[DFT-HSE06] C_O-H complex near the a-HfO2/a-InGaZnO4 interface, 3.1 Å into the amorphous InGaZnO4 from interface 1 (remark: one site in one model; its depth differs with its charge): total spin magnetic moment (q = +1) = 0.00 μ_B